Platinum dissolved at low concentration in monoclinic CoNi3Si4 (Pm, No. 6) was studied in r2SCAN meta-GGA, where its heat of solution of Pt on Ni's site equals -1.06 eV, its heat of solution of Pt on Ni's site at saturation equals 0.03 eV and its change of volume by one atom of Pt on Ni's site equals 6.5 Å³.